Task: estimate the r2SCAN+U+rVV10 result for Fr2NaMoCl6 (space group Fm-3m).
Answer: TMF 3.5 K, Curie–Weiss temperature -11 K, energy span of the magnon dispersion 1.2 meV and spin-wave velocity vsw (maximum) 0.97 km/s